[B3LYP] Ga3AlInSb5 (Pm) (remark: doubtful: it includes the strain energy of another functional's geometry): energy of mixing from InGa4Sb5 and InAl4Sb5 in the R3m structure = -0.273 meV/atom